DFT results

Within r2SCAN+rVV10, the band of the O-H stretch of weakly hydrogen-bonded OH bonded to Si (the higher in wavenumber of 2 such; 3 modes per cell) at the reacting site before the step O-H* + Si(nPr)(OMe)3 → O-Si(nPr)(OMe)2* + MeOH on α-cristobalite SiO2(101) with 4.9 single silanols per nm² (1.6 nm² cell) (remark: such values missed their lab check in r2SCAN+rVV10) is found to have a harmonic wavenumber (intensity-weighted mean) of 3773 cm-1 and a harmonic wavenumber with D in place of H of 2747 cm-1.
Within r2SCAN+rVV10, the band of the bend of OH bonded to Ga and Hf (the higher in wavenumber of 2 such; one mode per cell) at the reacting site after the step O-H* + HfCl4 → O-HfCl3* + HCl on amorphous InGaZnO4 with 6.9 OH/nm² (cell covering 1.2 square nanometres) (remark: such values missed their lab check in r2SCAN+rVV10; one small patch, and a learned potential made the glass; the product may have lower forms) is found to have a harmonic wavenumber of 884 cm-1 and a harmonic wavenumber with D in place of H of 695 cm-1.